DFT results

[r2SCAN molecular dynamics] Si(100)-(2×1), with one Br on each dimer atom, one impact of a neutral 50 eV Ar atom, incident along the normal, aimed at a point 0.1 Å from the highest atom, which is Br, on a line that passes 0.10 Å from Br 2.1 Å above the top and 0.70 Å from Si at the top, slab at 0 K (remark: not checked against measurements; one trajectory, not a mean): number of the slab's bonds left broken (between the atoms that remain, after relaxing) = 16, number of new bonds in the slab (between the atoms that remain, after relaxing) = 16